Computed values

When V_O near the a-Al2O3/a-InGa3Zn2O8 interface (d = 5.2 Å from interface 1 into a-Al2O3, local coordination 4 × Al) is calculated with HSE06 (remark: one site in one model), the spin-only total magnetic moment of the supercell, charge state 0 is 0.00 μB and the d_min(Al–Al) across the vacancy, q = 0 is 2.68 Å. We ran HSE06 on V_O near the a-Al2O3/bixbyite-In2O3(001) interface (7.3 Å into the bixbyite In2O3 from interface 1, at a site bonded to 4 In) (remark: one site in one model) and found that its spin-only total magnetic moment of the supercell, charge state 0 is 0.00 μB and its d_min(In–In) across the vacancy, q = 0 is 3.35 Å. We ran HSE06 on a freestanding β-phase ZrNCl monolayer with one Zr atom replaced by Re (remark: such sites, shapes and spins missed their lab check) and found that its spin magnetic moment per supercell, charge state 0 is 1 μB, its shortest Re–N interatomic distance at charge -1 is 2.14 Å, its Bader charge on Re (q = -1) is 1.56 e, its spin magnetic moment per supercell, charge state -2 is 3 μB, its shortest Re–N interatomic distance at charge -2 is 1.99 Å and its Bader charge on Re (q = -2) is 1.21 e. When In_Ge point defect in unsupported puckered 2D GeS is calculated with HSE06 (remark: such sites, shapes and spins missed their lab check), the spin magnetic moment per supercell, charge state -1 is 0.0 μB, the shortest In–S interatomic distance at charge -1 is 2.84 Å and the Bader charge on In (q = -1) is 0.63 e. We ran HSE06 on substitutional Sb on the Se site in freestanding 1T-PtSe2 monolayer (remark: such sites, shapes and spins missed their lab check) and found that its spin magnetic moment per supercell, charge state +1 is 2 μB, its shortest Sb–Pt interatomic distance at charge +1 is 2.66 Å, its Bader charge on Sb (q = +1) is 0.79 e, its spin magnetic moment per supercell, charge state 0 is 1 μB, its shortest Sb–Pt interatomic distance at charge 0 is 2.61 Å and its Bader charge on Sb (q = 0) is 0.74 e. We ran HSE06 on a C vacancy near the interface of SiO2 on 4H-SiC(11-20) (0.8 Å into the 4H-SiC from interface 2, at a site bonded to 1 O + 3 Si) (remark: one site in one model) and found that its spin-only total magnetic moment of the supercell, charge state -2 is 0.00 μB and its shortest O–Si separation across the vacancy, charge state -2 is 1.79 Å. When Sn on Ga's site with added H near the interface of amorphous Al2O3 on amorphous InGaZnO4 (0.6 Å into the amorphous InGaZnO4 from interface 1) is calculated with HSE06 (remark: one site in one model), the spin-only total magnetic moment of the supercell, charge state 0 is 0.00 μB. We ran HSE06 on interstitial Li inside the layer in free-standing monolayer 2H-MoSe2 (remark: the same atoms are lower as another defect; the spin is unsure; such sites, shapes and spins missed their lab check) and found that its spin magnetic moment per supercell, charge state 0 is 3 μB and its spin magnetic moment per supercell, charge state -1 is 2 μB. We ran HSE06 on oxygen vacancy (V_O) in the vicinity of the Si4O5N2/Si(001) interface (d = 2.8 Å from interface 1 into a-Si4O5N2, local coordination 2 × Si) (remark: one site in one model) and found that its spin-only total magnetic moment of the supercell, charge state +1 is 1 μB, its d_min(Si–Si) across the vacancy, q = +1 is 3.94 Å and its max. Hirshfeld spin per atom (Si, q = +1) is 0.65 μB. We ran HSE06 on an N vacancy near the interface of Si3N4 deposited on the polar faces of Al0.25Ga0.75N (3.4 Å into the amorphous Si3N4 from interface 1, the metal face, (0001), of Al0.25Ga0.75N against Si3N4, at a site bonded to 3 Si) (remark: one site in one model) and found that its spin-only total magnetic moment of the supercell, charge state 0 is 1 μB, its d_min(Si–Si) across the vacancy, q = 0 is 2.38 Å and its max. Hirshfeld spin per atom (Si, q = 0) is 0.48 μB. When V_O near the a-HfO2/a-InGa3Zn2O8 interface (d = 1.0 Å from interface 1 into a-HfO2, local coordination 3 × Hf) is calculated with HSE06 (remark: one site in one model), the spin-only total magnetic moment of the supercell, charge state +2 is 0.00 μB and the d_min(Hf–Hf) across the vacancy, q = +2 is 3.58 Å. We ran HSE06 on a Si dangling bond (backed by three C) with N in place of the Si near the interface of Al2O3 on 4H-SiC(0001) (0.9 Å into the 4H-SiC from interface 1, the Si face, (0001), of 4H-SiC against Al2O3) (remark: one site in one model) and found that its spin-only total magnetic moment of the supercell, charge state +1 is 1 μB, its nearest-neighbor distance of the N atom, to C, charge state +1 is 1.511 Å, its atomic charge of N in the intrinsic atomic orbital basis, charge state +1 is 0.02 e and its max. Hirshfeld spin per atom (N, q = +1) is 0.45 μB. When boron interstitial embedded in the layer of an unsupported 2H-WSe2 monolayer is calculated with HSE06 (remark: the same atoms are lower as another defect; such sites, shapes and spins missed their lab check), the spin magnetic moment per supercell, charge state +1 is 0.0 μB, the shortest B–W interatomic distance at charge +1 is 1.99 Å, the Bader charge on B (q = +1) is -0.14 e, the spin magnetic moment per supercell, charge state 0 is 1 μB, the shortest B–W interatomic distance at charge 0 is 2.04 Å and the Bader charge on B (q = 0) is -0.08 e. When substrate-free 1L 1T-SnS2 containing an intralayer Ni interstitial is calculated with HSE06 (remark: the same atoms are lower as another defect; may be a broken-symmetry spin state; such sites, shapes and spins missed their lab check), the spin magnetic moment per supercell, charge state +2 is 0.0 μB. When N on Te's site in free-standing monolayer 2H-MoTe2 is calculated with HSE06 (remark: such sites, shapes and spins missed their lab check), the spin magnetic moment per supercell, charge state +1 is 0.0 μB, the shortest N–Mo interatomic distance at charge +1 is 1.96 Å, the Bader charge on N (q = +1) is -1.20 e, the spin magnetic moment per supercell, charge state 0 is 1 μB, the shortest N–Mo interatomic distance at charge 0 is 1.98 Å and the Bader charge on N (q = 0) is -1.21 e. We ran HSE06 on interstitial O near the interface of amorphous HfO2 on amorphous InGaZn4O7 (1.9 Å into the amorphous HfO2 from interface 1, bonded to 2 Hf + 1 O at charge +2, bonded to 4 Hf at charge -2) (remark: one site in one model) and found that its spin-only total magnetic moment of the supercell, charge state +2 is 0.00 μB, its d_min of the O atom (bond to O, q = +2) is 1.448 Å and its atomic charge of O in the intrinsic atomic orbital basis, charge state +2 is -0.44 e. When defect complex of Sn_In and H near the interface of amorphous Al2O3 on amorphous In3GaZn2O8 (distance from interface 1 into the amorphous Al2O3: 0.0 Å) is calculated with HSE06 (remark: one site in one model), the spin-only total magnetic moment of the supercell, charge state +1 is 1 μB and the max. Hirshfeld spin per atom (Sn, q = +1) is 0.41 μB. We ran HSE06 on an N vacancy near the interface of pseudomorphic Al0.25Ga0.75N on GaN(0001) (interface 1: Ga-polar GaN(0001) in contact with Al0.25Ga0.75N, site 6.0 Å into Al0.25Ga0.75N with 1 Al and 3 Ga neighbours) (remark: one site in one model) and found that its spin-only total magnetic moment of the supercell, charge state +2 is 1 μB, its d_min(Ga–Ga) across the vacancy, q = +2 is 3.48 Å and its max. Hirshfeld spin per atom (Ga, q = +2) is 0.15 μB. When a regular Si-Si bond with added S near the interface of SiO2 on Si(001) (model 2) (1.9 Å into the Si from interface 1) is calculated with HSE06 (remark: one site in one model), the spin-only total magnetic moment of the supercell, charge state +2 is 0.00 μB, the nearest-neighbor distance of the S atom, to Si, charge state +2 is 2.137 Å and the atomic charge of S in the intrinsic atomic orbital basis, charge state +2 is -0.23 e. When V_O near an interface of HfO2/SiO2/Si(110) (1.0 Å into the amorphous SiO2 from interface 2, the first interface of SiO2 with HfO2, at a site bonded to 2 Hf + 1 Si) is calculated with HSE06 (remark: one site in one model), the spin-only total magnetic moment of the supercell, charge state +1 is 1 μB, the shortest Si–Hf separation across the vacancy, charge state +1 is 2.90 Å and the max. Hirshfeld spin per atom (Si, q = +1) is 0.54 μB. We ran HSE06 on a Ge dangling bond (backed by three Si) with added H near the interface of SiO2 on relaxed Si0.75Ge0.25(001) (distance from interface 2 into the Si0.75Ge0.25: 0.6 Å) (remark: one site in one model) and found that its spin-only total magnetic moment of the supercell, charge state 0 is 0.00 μB. When a near-interface Si dangling bond with three Si back-bonds at Al2O3/Si(001) (at a depth of 0.6 Å in Si, measured from interface 2 between its lower (001) face and Al2O3) is calculated with HSE06 (remark: one site in one model), the spin-only total magnetic moment of the supercell, charge state -1 is 0.00 μB, the d_min of the Si atom (bond to Si, q = -1) is 2.377 Å and the atomic charge of Si in the intrinsic atomic orbital basis, charge state -1 is -0.32 e. We ran HSE06 on interstitial oxygen close to the interface between Al2O3 and GaN(0001) (3.1 Å into the amorphous Al2O3 from interface 1, the Ga face, (0001), of GaN against Al2O3, bonded to 2 Al + 1 O at charge 0, bonded to 3 Al at charge -2) (remark: one site in one model) and found that its spin-only total magnetic moment of the supercell, charge state -1 is 1 μB, its nearest-neighbor distance of the O atom, to Al, charge state -1 is 1.868 Å, its atomic charge of O in the intrinsic atomic orbital basis, charge state -1 is -0.69 e and its max. Hirshfeld spin per atom (O, q = -1) is 0.51 μB. We ran r²SCAN on an interstitial Li impurity in a-Si:H with hydrogen concentration of 10 at.% (defect charge +1, ensemble average over cells) (remark: a learned potential made the glass; a saddle is unconfirmed) and found that its net spin moment at the migration saddle point is 0 μB, its nearest-neighbor distance of Li at the transition state of migration is 2.13 Å and its glass strain energy at the top of the migration barrier is -0.05 eV.